compound & space group & theory & remark & ΔEf [eV atom⁻¹] \\
\hline
PbMg5Se4Te2 & P3m1, #156 & r2SCAN meta-GGA & - & -1.15 \\
ZnCuSi2O6 & R3, #146 & r2SCAN meta-GGA & - & -2.17 \\
PbZrTi2O7 & P21/m, #11 & HSE06 hybrid DFT & doubtful: two programs disagree under PBEsol & -2.96 \\
In2Al4AsPSb4 & Cm & DFT-LDA & doubtful: it includes the strain energy of another functional's geometry & -0.16 \\
PtV2Te6 & C2/m, #12 & MS-B86bl & doubtful: it includes the strain energy of another functional's geometry & -0.36 \\
Sr3Bi2S4Te2 & R-3m & SevenNet-l3i5+D3(BJ) (machine-learned potential) & - & -1.40 \\
Sr2Ga2Bi & Cmmm, #65 & r2SCAN meta-GGA & - & -0.66 \\
Lu2AsBi & P4/nmm, #129 & HSE06 hybrid DFT & - & -0.88 \\
Hf2Co2Zn & Immm, #71 & r2SCAN meta-GGA & - & -0.30 \\
Zr5B4 & R-3m & r2SCAN meta-GGA & - & -0.44 \\
NaPb4Ta3O12 & Im-3m, #229 & r2SCAN meta-GGA & - & -2.23 \\
Au2Ag2In & C2/c, #15 & PET-OMat-S (machine-learned potential) & - & -0.13 \\
Co2AgSn4 & R-3m & HSE06 hybrid DFT & - & 0.15 \\
Zr2TaS6 & C2/m & TM & doubtful: it includes the strain energy of another functional's geometry & -1.45 \\
MgSn2Sb2 & R-3m, #166 & OFR2 & - & -0.11 \\
CrBiTe2 & R-3m, #166 & GGA-PBEsol & - & -0.05 \\
InGa6Sb4As3 & R3m & r2SCAN meta-GGA & - & -0.27 \\
Zn7S5Se2 & C2/m, #12 & r2SCAN meta-GGA & doubtful: it includes the strain energy of another functional's geometry & -0.63 \\
Lu3Cu3SeS5 & P31m, #157 & PET-OMat-S (machine-learned potential) & - & -1.35 \\
V2Ta3Si4 & P21/c, #14 & PET-OMat-S (machine-learned potential) & - & -0.55 \\
Hf10Ga6N & P-31m, #162 & PET-MAD-S 1.6 (machine-learned potential) & - & -0.74 \\
Ni7GaAs2 & I4/mmm, #139 & SCAN & - & -0.29 \\
Ga4NAs2P & R3m & GGA-PBEsol & - & -0.19 \\
MoAu7 & P-6m2 & vdW-DF-C09 & doubtful: it includes the strain energy of another functional's geometry & 0.23 \\